DFT results

scission of the Si–Si bond in the Si native oxide model cluster SiH(OSiH$_{3}$)(SiH$_{3}$)-SiH$_{3}$ by aqueous OH⁻, 3 additional explicit H₂O, etchant at 1 mol L⁻¹, associative reaction path by ωB97M-V/SMD//B3LYP-D4 (remark: this method missed its lab check) -> electronic energy change on forming the reactant complex from the isolated reactants -24.5 kJ mol⁻¹, ΔE$_{elec}$ of TS1 (Si–O formation, H transfer) vs. separated reactants -29.5 kJ mol⁻¹, electronic energy of the first intermediate (adduct) relative to the separated reactants -70.9 kJ mol⁻¹, E$_{el}$(TS2, Si–Si breaking) − E$_{el}$(separated reactants) -52.2 kJ mol⁻¹, ΔE$_{el}$(separated reactants → IM2, bond broken and new group on the central atom) -69.2 kJ mol⁻¹, TS3 electronic energy (H transfer, vs. free reactants) -56.5 kJ mol⁻¹
the aqueous cleavage of the Si-O bond of Si(OH)3-OSiF3 (a cluster model of SiO2) by HF, 3 further explicit waters, etchant at 1 mol/L, associative path by ωB97M-V/SMD//B3LYP-D4 (remark: this method missed its lab check) -> electronic energy change on forming the reactant complex from the isolated reactants -38.8 kJ mol⁻¹, electronic energy of the first transition state (Si–F bond formation with 2 hydrogen transfers) with respect to the isolated reactants -20.3 kJ mol⁻¹, E$_{elec}$ rel. to isolated reactants (INT, adduct) -51.1 kJ mol⁻¹, electronic energy of TS2 (Si-O bond cleavage and H transfer) relative to the separated reactants -26.3 kJ mol⁻¹, relative electronic energy of the product complex (separated reactants set to zero) -59.0 kJ mol⁻¹
aqueous-phase reaction SiH$_{2}$(OH)-Si(SiH$_{3}$)(GeH$_{3}$)$_{2}$ + F⁻ (Si–Si cleavage, SiGe cluster model), 3 additional explicit H₂O, etchant at 1 mol L⁻¹, associative reaction path by ωB97M-V/SMD//B3LYP-D4 (remark: this method missed its lab check) -> electronic energy change on forming the reactant complex from the isolated reactants -48.9 kJ mol⁻¹, relative electronic energy of TS1 (Si–F bond forming, separated reactants = 0) -34.6 kJ mol⁻¹, electronic energy of the first intermediate (adduct) relative to the separated reactants -53.3 kJ mol⁻¹, E$_{el}$(TS2, Si–Si breaking) − E$_{el}$(separated reactants) -15.3 kJ mol⁻¹, ΔE$_{el}$(separated reactants → IM2, bond broken and new group on the central atom) -62.1 kJ mol⁻¹, TS3 electronic energy (H transfer, vs. free reactants) -32.5 kJ mol⁻¹
oxidation of the Si–Si bond in the silicon cluster model Si(SiH$_{3}$)F$_{2}$-SiH$_{3}$ by HO$_{2}$⁻ in aqueous solution, stepwise oxidation mechanism, 3 additional explicit waters, etchant concentration 1 mol/L by ωB97M-V/SMD//B3LYP-D4 (remark: this method missed its lab check) -> electronic energy change on forming the reactant complex from the isolated reactants -42.0 kJ mol⁻¹, electronic energy of the first intermediate (adduct) relative to the separated reactants -59.1 kJ mol⁻¹, electronic energy of the second transition state relative to the separated reactants (Si-O forms and Si-O breaks) -56.0 kJ/mol, electronic energy of the second intermediate relative to the separated reactants (with the bond whole) -59.0 kJ/mol, electronic energy of the third transition state relative to the separated reactants (Si-O forms and Si-O breaks) -47.7 kJ/mol, electronic energy of adduct INT3 minus the sum of the electronic energies of the isolated reactants -113.9 kJ mol⁻¹
Ge–Si bond-breaking reaction with two HF in aqueous etching of SiGe, modeled by the Ge(SiH$_{3}$)(OH)$_{2}$-SiH$_{3}$ cluster, adduct-free direct pathway, 1 M etchant as a preformed complex, 3 added explicit waters by ωB97M-V/SMD//B3LYP-D4 (remark: this method missed its lab check) -> electronic energy change on forming the reactant complex from the isolated reactants -38.0 kJ mol⁻¹, electronic energy of the first transition state relative to the separated reactants (Ge-F forms and Ge-Si breaks) 92.0 kJ/mol, electronic energy of the reaction intermediate (bond broken, new group bound to the centre) relative to the isolated reactants 89.3 kJ mol⁻¹, ΔE$_{elec}$ of transition state TS2 (2-fold H transfer) vs. separated reactants 98.1 kJ mol⁻¹, relative electronic energy of the product complex (separated reactants set to zero) -72.1 kJ mol⁻¹
the aqueous cleavage of the Ga-O bond of Ga(OH)2(H2O)-OGa(OH)2(H2O) (a cluster model of Ga2O3) by NH3, 3 further explicit waters, etchant at 1 mol/L, a path on which the metal first binds the new group by ωB97M-V/SMD//B3LYP-D4 (remark: this method missed its lab check; includes the metal's uptake of water; the metal may hold too few waters; forms with a further bridge, which can be much lower, were left out) -> electronic energy change on forming the reactant complex from the isolated reactants -108.7 kJ mol⁻¹, relative electronic energy of TS1 (Ga–N bond forming, separated reactants = 0) -63.6 kJ mol⁻¹, electronic energy of the intermediate (bond intact, new non-water ligand on the metal) relative to separated reactants -103.9 kJ mol⁻¹, electronic energy of the gallium–oxygen bond cleavage transition state (TS2) referenced to the infinitely separated reactants -77.9 kJ mol⁻¹, relative electronic energy of the product complex (separated reactants set to zero) -86.9 kJ mol⁻¹
the aqueous cleavage of the Al-O bond of [C2H8AlO8]⁺ (SMILES O=C1[O][Al+:1](<-[OH2])(<-[OH2])(<-[OH2])(<-[OH2:2])[O]C1=O, between its mapped atoms) by water, 3 further explicit waters, in pure water, water exchange by ωB97M-V/SMD//B3LYP-D4 (remark: this method missed its lab check) -> electronic energy change on forming the reactant complex from the isolated reactants -78.6 kJ mol⁻¹, ΔE$_{elec}$(TS, Al–O cleavage) vs. separated reactants -27.1 kJ mol⁻¹, relative electronic energy of the product complex (separated reactants set to zero) -77.9 kJ mol⁻¹
water-induced Si-C bond scission in the Si(OH)$_{2}$F-CH$_{2}$SiH$_{3}$ cluster model of SiC or SiCO in aqueous solution, in neat water with 3 additional explicit waters, associative route by ωB97M-V/SMD//B3LYP-D4 (remark: this method missed its lab check) -> electronic energy change on forming the reactant complex from the isolated reactants -41.7 kJ mol⁻¹, electronic energy of the first transition state (Si–O bond formation with 3 hydrogen transfers) with respect to the isolated reactants 27.4 kJ mol⁻¹, E$_{elec}$ rel. to isolated reactants (INT, adduct) 15.3 kJ mol⁻¹, ΔE‡_elec (separated reactants → TS2, Si–C bond rupture, 3 × H transfer) 124.2 kJ mol⁻¹, relative electronic energy of the product complex (separated reactants set to zero) -111.8 kJ mol⁻¹